DFT (r2SCAN) run on AlV4Se8 in F-43m, no. 216 finished: Al–Se nearest-neighbor distance = 2.40 Å, V–Se nearest-neighbor distance = 2.42 Å